DFT results

A Ti atom (in C6H18N3Ti; bonded to 3 N, and to 3 O of the surface) of the adsorbed product of the step O-H* + Ti(NMe2)4 → O-Ti(NMe2)3* + HNMe2 on hydroxylated (010) face of beta-Ga<sub>2</sub>O<sub>3</sub> bearing 5.8 terminal and 5.8 bridging OH groups per square nanometer (adsorption density 0.73 nm⁻²) was studied in r2SCAN on r2SCAN+rVV10 geometries (remark: the product may have lower forms), where its Bader charge of Ti (ground state) equals 2.16 e, its Bader charge of Ti (with the core hole, counting its charge) equals 1.91 e and its adsorbate's gain of Bader electrons with the core hole (which overstates the charge transfer) equals 0.38.
Ti on Al's site next to Zn on Al's site in wurtzite AlN (space group P63mc) (charge 0, atom: Ti with 4 N at 1.87 to 1.94 Å, part of the defect) was studied in r²SCAN, where its Bader charge of Ti (ground state) equals 2.00 e.
substitutional Ti on the Zr site in amorphous Ru<sub>50</sub>Zr<sub>50</sub> (averaged over sites) was studied in r²SCAN (remark: a learned potential made the glass), where its Bader charge of Ti equals 1.29 e, its Bader volume of Ti equals 11.2 Å³, its magnetic moment of Ti equals 0 μB and its distance from Ti to its nearest atom equals 2.37 Å.
A surface Ti atom (bonded to 5 O, and to F of the adsorbate; 2.2 Å below the adsorbate-free surface's top heavy atom) beside reacted F2 (split into 2 × F (on Ti)) on chlorinated rutile TiO2(110), with 2.6 terminal Cl and 2.6 bridging Cl per nm² (adsorption density 0.87 nm⁻²) was studied in r2SCAN on r2SCAN+rVV10 geometries (remark: other products may be lower), where its Bader charge of Ti (ground state) equals 2.37 e.
A Ti atom (in Cl3Ti; bonded to 3 Cl, and to 2 Ge and 2 Si of the surface) of reacted TiCl4 (split into Cl3Ti (on Ge and Si) and Cl (on Si)) on clean p(2×2)-reconstructed Si<sub>0.5</sub>Ge<sub>0.5</sub>(100) surface with asymmetric dimers (adsorption density 0.82 nm⁻²) was studied in r2SCAN on r2SCAN+rVV10 geometries (remark: one random arrangement of the alloy; other products may be lower), where its Bader charge of Ti (ground state) equals 1.65 e.
Within r²SCAN, Ti diffusion via vacancies in Ru<sub>2</sub>Al<sub>3</sub> (space group #139) (on the Ru sublattice, in a pair with one Ru vacancy) (remark: a structure wasn't relaxed in its final electronic state) is found to have a Bader charge of Ti (in the lowest state) of 1.11 e, a magnetic moment of Ti (in the lowest state) of 0 μB, a relaxation volume (in the lowest state) of 4.2 Å³, a shortest Ti-Ru distance (in the lowest state) of 2.48 Å and a shortest Ti-Al distance (in the lowest state) of 2.68 Å.
Within r²SCAN, Ti diffusion via vacancies in ZrC (space group #225) (on the Zr sublattice, in a pair with one Zr vacancy) is found to have a Bader charge of Ti (in the lowest state) of 1.76 e, a magnetic moment of Ti (in the lowest state) of 0 μB, a relaxation volume (in the lowest state) of -2.5 Å³ and a shortest Ti-C distance (in the lowest state) of 2.10 Å.
A surface Ti atom (bonded to 5 N, and to N of the adsorbate; 0.2 Å above the adsorbate-free surface's top heavy atom) beside the adsorbed product of the step Zr(NEtMe)4 → Zr(NEtMe)3* + NEtMe* on bare (100) face of TiN (adsorption density 0.86 nm⁻²) was studied in r2SCAN on r2SCAN+rVV10 geometries (remark: the product may have lower forms), where its Bader charge of Ti (ground state) equals 1.96 e and its Bader charge of Ti (with the core hole, counting its charge) equals 1.59 e.